First-principles data

* AgAu2 in #141, neutral point defect V_Ag, supercell size: 24 atoms: DFT (r2SCAN) density of states N(E) averaged over approximately EF ± 0.4 eV 0.294 states/eV per atom